Computed values

1. monoclinic ZrO₂ in P2₁/c, carbon substitutional on oxygen, charge +2, spin 1, on the O site with 3 Zr at a mean 2.09 Å, about C1 symmetry, nucleus: O with 1 C at 1.32 Å and 2 Zr at 2.19 to 2.23 Å, 1.32 Å from the atom with the most spin: DFT-HSE06 (remark: this charge is never the stable one; the ground state is unsure) isotropic ¹⁷O HFCC -13.3 MHz, anisotropic ¹⁷O hyperfine coupling constant b (A∥ = a + 2b) 10.9 MHz, quadrupolar coupling constant χ of oxygen-17 -5.49 MHz, electric field gradient asymmetry parameter 0.62, local spin population from Voronoi analysis 0.259 electrons, s-orbital spin population in the atom's PAW sphere 0.004 electrons
2. gas-phase ion-pair dissociation e⁻ + SCl₂ → SCl⁺ + Cl⁻ + e⁻: CCSD(T)//ωB97X-D3(BJ) (remark: not checked against measurements) thermodynamic threshold energy at 0 K 8.58 eV
3. YNiGe in Pnma, r2SCAN structure, axes b < a < c: DFT-PBEsol ballistic conductance per unit area across the (111) plane 0.521 ×10¹⁵ S/m²
4. conversion of HCl and GeCl₂(OH)(OGeH₃) to GeH₃(OH) and GeCl₃(OH) in an aqueous medium, undissociated molecules at 1 mol/L in pure water, no explicit solvent: LC-ωPBE-D3(BJ)/SMD//B3LYP-D4 (remark: checked against only a few measurements) Gibbs free energy change for the reaction at 25 °C -16.8 kJ mol⁻¹
5. gaseous HCS⁺, singlet, cation of: thioformyl radical: ωB97X-D3(BJ) q_Hirshfeld(C) 0.23 e, q_Hirshfeld(S) 0.57 e, q_Hirshfeld(H) 0.20 e
6. the reaction C2H4* → 2 CH2* on Rh(111): harmonic transition-state theory on RPBE//rev-vdW-DF2 log10 of the forward rate coefficient in s⁻¹ at 200 °C -1.3, log10 of the forward rate coefficient in s⁻¹ at 300 °C 1.1, log10 of the forward rate coefficient in s⁻¹ at 400 °C 2.8, common logarithm of the rate constant of the back reaction in s⁻¹ per site, at 300 °C and unit coverages 4.0, log10 of the reaction probability per gas-surface collision at 300 °C -10.8
7. CH₂CHC on the Si-terminated IrSi(011) surface (axes b < a < c): optB88-vdW//rev-vdW-DF2 (remark: the same calculation in rev-vdW-DF2 missed its lab check) formation energy relative to CH₄(g) and H₂(g) 3.24 eV
8. low-density amorphous InGaZnO₄ (5.24 g/cm³), Ga atom (bonded to 4 O; 3.88 Å from the defect) at interstitial H (charge -1; as H on metal; nearest metals In at 1.7 Å, Ga at 2.7 Å, Zn at 3.0 Å, Zn at 3.3 Å and Ga at 3.5 Å): HSE06 on r2SCAN geometries (remark: such values missed their lab check; a learned potential made the glass; usually not the lowest form at this charge) nuclear quadrupole coupling constant C_Q of ⁷¹Ga -14.4 MHz